Computed values

Q: What does r2SCAN, at 0 K, by one route give for Rb₃Fe₂GaO₆ (P2₁)?
A: The spontaneous electric polarisation (P_s) is 3.3 μC/cm2.